DFT results

Calculations on the decomposition of adsorbed BC to B and C adatoms on the Ru(0001) facet with harmonic transition-state theory on rev-vdW-DF2 (remark: this method missed its lab check on barriers) yield a 200 °C forward rate constant, log10(k/s⁻¹) of 3.5, a 300 °C forward rate constant, log10(k/s⁻¹) of 5.2, a 400 °C forward rate constant, log10(k/s⁻¹) of 6.4 and a log10 of the site-normalized backward rate constant in s⁻¹ at unit coverages, 300 °C of 3.8.
With harmonic transition-state theory on optB88-vdW//rev-vdW-DF2, we obtain for the splitting of adsorbed C2 into 2 adsorbed carbon atoms on the (111) surface of iridium (remark: the same calculation in rev-vdW-DF2 missed its lab check on barriers) a 200 °C forward rate constant, log10(k/s⁻¹) of 3.0, a 300 °C forward rate constant, log10(k/s⁻¹) of 4.7, a 400 °C forward rate constant, log10(k/s⁻¹) of 5.9 and a log10 of the site-normalized backward rate constant in s⁻¹ at unit coverages, 300 °C of -3.0.
With harmonic transition-state theory on rev-vdW-DF2, we obtain for the reaction Mo(acac)2* + O* → Mo(acac)* + CH3C(O)2CHC(CH3)O* on Mo(110) (acac: acetylacetonate) (remark: this method missed its lab check on barriers; the saddle has no imaginary mode on a rigid slab; the saddle is only one stage's, and another may be higher; DFT didn't follow the whole path) a log10 of the forward rate constant in s⁻¹ at 200 °C, per site at unit coverages of -20.4, a log10 of the forward rate constant in s⁻¹ at 300 °C, per site at unit coverages of -14.8, a log10 of the forward rate constant in s⁻¹ at 400 °C, per site at unit coverages of -10.9 and a log10 of the site-normalized backward rate constant in s⁻¹ at unit coverages, 300 °C of 0.6.
With harmonic transition-state theory on optB88-vdW//rev-vdW-DF2, we obtain for the reaction CH2CHC* → CHCHC* + H* on Rh(111) (remark: the same calculation in rev-vdW-DF2 missed its lab check on barriers) a 200 °C forward rate constant, log10(k/s⁻¹) of 7.2, a 300 °C forward rate constant, log10(k/s⁻¹) of 8.2, a 400 °C forward rate constant, log10(k/s⁻¹) of 9.0 and a log10 of the site-normalized backward rate constant in s⁻¹ at unit coverages, 300 °C of 8.3.